Simulation summary

## single Rh adatom at an Cu-substituted B-type step of Rh(111), with every second edge atom replaced by Cu
transition-state theory on RPBE with PBEsol's prefactor results
remark: the same calculation in r2SCAN+rVV10 missed its lab check on barriers; the adatom is metastable, as it's lower once it enters or rearranges the surface; the added element's arrangement is assumed
rate per path of hopping on the terrace (25 °C): 1.3e+09 s⁻¹
rate per path of hopping on the terrace (100 °C): 5.9e+09 s⁻¹
rate per path of hopping on the terrace (250 °C): 3.2e+10 s⁻¹
rate per path of hopping on the terrace (400 °C): 8.3e+10 s⁻¹

## (001)Si/SiO₂ structure, Si atom (bonded to 1 O at 1.64 Å and 3 Si at 2.34 to 2.43 Å; bonded to the added O; 0.7 Å into the Si from the interface) at a Si dangling bond (backed by three Si, a model of the Pb1 centre) with added OH (charge 0; 0.5 Å into the amorphous SiO2 from the interface) in a stack
r2SCAN ΔSCF on HSE06 geometries results
remark: atoms' shifts narrowly missed their lab check; one small model of the interface; the frozen core made Si's shifts 12% too large in test molecules
core-level Si 2p binding-energy shift (relative to the same atom without the defect): 0.62 eV

## the gas-phase reaction SiH2F2 → SiF2 + H2
transition-state theory on ωB97M-V//PBE0-D3(BJ) with Lindemann falloff results
remark: this method missed its lab check on main-group rates
log10 of the rate constant in s⁻¹ (300 °C, in 100 Pa of N2): -19.1

## sapphire (aluminium oxide), substitutional C on the O site, charge 0, spin 1, about C2 symmetry, nucleus: Al with 5 O at 1.83 to 2.06 Å and 1 C at 2.09 Å, 2.09 Å from the atom with the most spin, mean of 2 alike
DD-PBE0 on HSE06 geometries results
remark: the sign means little, as η is near 1
quadrupole coupling eQVzz/h of ²⁷Al: -3.87 MHz